First-principles data

## Pd4CuSb2 [P4/mmm, #123]
DFT-r2SCAN results
unscreened plasma frequency: 6.51 eV
r.m.s. Fermi speed: 7.81 ×10⁵ m/s
λ × ρ_0: 9.24 ×10⁻¹⁶ Ω m²
lowest free-carrier plasma energy: 5.97 eV
maximum Drude plasma frequency: 6.76 eV
product of bulk resistivity and mean free path (ρ_0λ) along the optimal axis: 8.69 ×10⁻¹⁶ Ω m²

## Cs2Ag2GeS4 [Fddd, #70]
r2SCAN+rVV10 shifted to the HSE06 gap results
refractive index for 589 nm light polarised parallel to the a-axis: 2.27
refractive index n_b at 589 nm: 2.19
n_c(589 nm): 2.23